DFT results

Q: What does optB86b-vdW give for a bilayer of H-MoSTe (S-Mo-Te from the bottom) in AbA CaC stacking (stacking order: bottom → top, anions: uppercase) (remark: not checked against measurements; rough, as the gap is nearly or fully closed)?
A: The valence band maximum relative to the vacuum above is -3.483 eV and the conduction band minimum relative to the vacuum above is -3.480 eV.

Q: What does r2SCAN-D4/SMD//B3LYP-D4 give for the aqueous cleavage of the Si-O bond of Si(OH)2-O in the ring Si(OH)2O(SiH2O)4 (a cluster model of SiO2) by HO2⁻ (keeping its O-O bond) (3 further explicit waters, etchant at 1 mol/L, associative path) (remark: this method missed its lab check; the change with temperature is unreliable)?
A: The log10 of the Eyring rate per bond in s⁻¹ (80 °C, 1 mol/L of etchant) is 4.6.

Task: estimate the DFT-r2SCAN result for Mg_Al substitutional defect at a 30° Shockley partial with Al core in AlAs [No. 216] (Burgers vector 1/6⟨112⟩, line along ⟨110⟩, glide plane (111), core structure: glide set, with its core atoms paired along the line, one defect per 16.1 Å of line) (remark: this method missed its lab check in Si; includes the potential of a charged line, which depends on the cell).
Answer: binding energy to the dislocation (positive if they attract, Fermi level 0.69 eV above the valence band) 0.96 eV and binding energy to the dislocation (positive if they attract, Fermi level 1.4 eV above the valence band) 0.16 eV

Q: What does PBEsol ΔSCF on r2SCAN+rVV10 geometries give for a C atom (in CH3Ga; bonded to 3 H and Ga) of reacted GaMe3 (split into CH3Ga (on Ga and N) and 2 × CH3 (on Ga)) on bare, unpassivated (10-10) GaN (coverage = 1.01/nm2) (remark: its lab check passed, but had no case like this; other products may be lower)?
A: The core-level C 1s binding energy (from the vacuum level of the adsorbate-free surface, calibrated to one measured line) is 289.81 eV.

Task: estimate the DFT-r2SCAN result for an O atom (bonded to 1 In, 2 Ga and 1 Zn; 3.91 Å from the defect) at an O vacancy with one H 3.2 Å away (charge -1; as H on metal; the missing O was bonded to 2 In, 1 Ga and 1 Zn; the metals nearest to the vacant site are Ga at 1.5 Å, In at 1.9 Å, In at 2.1 Å, Ga at 3.7 Å and In at 3.8 Å) in a-In–Ga–Zn–O with cation ratio In:Ga:Zn = 4:1:1 (remark: not checked against measurements; a learned potential made the glass; it may ionize in a larger cell; metals trap two of the electrons, and in HSE06 such forms are almost never as stable as charge +1; includes a lasting rearrangement of the glass; without the cell's charged background, about 0.2 eV higher per unit of positive charge; with the core hole its sign may differ).
Answer: initial-state O 1s binding-energy shift (relative to its element's mean in the defect-free film) 0.45 eV and initial-state O 1s binding-energy shift (relative to the same atom without the defect) 0.03 eV

Q: What does DFT-r2SCAN give for F interstitial near the amorphous Al2O3/amorphous InGaZn4O7 interface (0.9 Å into the amorphous Al2O3 from interface 1, bonded to 1 Al + 1 Ga + 1 Zn at charge -1, Fermi level at the VBM of amorphous InGaZn4O7, against F2 molecules) (remark: one site in one model; not converged with the cell's size; not checked against measurements)?
A: The formation energy (charge -1) is -1.32 eV.

Task: estimate the r2SCAN with semicore states result for an O atom (bonded to 4 In at 2.09 to 2.49 Å) (the higher in coupling of 2 such) in amorphous In-Zn oxide (In:Zn = 5:1) (defect-free, quenched sample 3) (remark: such values missed their lab check; a learned potential made the glass).
Answer: quadrupole coupling C_Q of ¹⁷O 1.64 MHz

Task: estimate the r2SCAN+rVV10 result for a structurally rearranged, initially clean (001) face of monoclinic ZrO2 with 5.6 oxygen atoms per square nanometer each replaced by 2 F (simulation cell with a 1.07 nm² cross-section parallel to the surface).
Answer: number of broken back bonds in the cell 0